First-principles data

Calculations on an individual Zn atom on the (100) surface of Ta with r²SCAN+rVV10 yield a nearest Ta neighbor distance in the transition-state geometry of the most favorable hop of 2.71 Å, an adatom height at the transition state of the easiest hop, relative to the clean surface's outermost atom of 2.14 Å, a Bader charge at the saddle point of the lowest-barrier hop of -0.25 e and a magnitude of the Hirshfeld atomic spin population N↑ − N↓ of the adatom at the easiest hop's saddle point of 0.00 Bohr magnetons.